Calculated properties

Within optB88-vdW//rev-vdW-DF2, the reaction Mo(C6H6)(CO)3* → Mo(cyclo[CCHCHCHCHCH])(CO)3* + H* on Mo(110) precovered with 11.4 O per nm² (A = 1.75 nm²) (remark: the same calculation in rev-vdW-DF2 missed its lab check on clean surfaces' barriers; the layer rearranges into a higher form than its reference, and a lower one may exist; the layer has a lower arrangement that the search missed) is found to have a transition-state energy relative to the adsorbed reactant of 1.87 eV.